Computed values

compound	case	functional	remark	result
clean NiSi(010) (Pnma setting, b the shortest axis)	C atom (bonded to 3 H and Al) of intact adsorbed AlMe2(OiPr), coverage 0.44 per nm²	r²SCAN+rVV10	the thin slab distorts; the surface is metastable, as it has a lower form; at best metastable, as a reacted form is lower	shortest bond length C-H 1.09 Å; longest bond length C-H 1.10 Å; bond length C-Al 1.95 Å; height above the adsorbate-free surface's top heavy atom 3.4 Å
bare cubic TaN(100), distorted	C atom (bonded to 3 H and N; one of 4 alike) of intact adsorbed W(NtBu)2(NMe2)2, coverage 0.65 per nm²	r²SCAN+rVV10	the thin slab distorts; the surface is metastable, as it has a lower form; at best metastable, as a reacted form is lower; a bond of the surface opens	shortest bond length C-H 1.09 Å; longest bond length C-H 1.10 Å; bond length C-N 1.47 Å; height above the adsorbate-free surface's top heavy atom 2.4 Å
hydroxylated α-Al2O3(0001), with 15.3 bridging OH per nm²	C atom (in C4H13AlN; bonded to 2 H, N and C) of the adsorbed product of the step O-H* + AlH3(NEtMe2) → O-AlH2(NEtMe2)* + H2, coverage 0.73 per nm²	r²SCAN+rVV10	the product may have lower forms	shortest bond length C-H 1.09 Å; longest bond length C-H 1.10 Å; bond length C-N 1.49 Å; bond length C-C 1.52 Å; height above the adsorbate-free surface's top heavy atom 3.0 Å
4H-SiC(0001) with each outermost Si capped by one OH	C atom (bonded to 3 H and Al; one of 2 alike) of intact adsorbed AlMe2(OiPr), coverage 1.02 per nm²	r²SCAN+rVV10	an idealized termination	shortest bond length C-H 1.09 Å; longest bond length C-H 1.10 Å; bond length C-Al 1.96 Å; height above the adsorbate-free surface's top heavy atom 2.8 Å